Simulation summary

1. interface-adjacent O vacancy for o-HfO₂(100) on a-SiO₂, interface 1, depth 0.6 Å into a-SiO₂, CN(Hf) = 1, CN(Si) = 1: r2SCAN (remark: one site in one model; the same calculation in HSE06 missed its lab check) E(+2/0) − E_v, orthorhombic HfO₂ 2.66 eV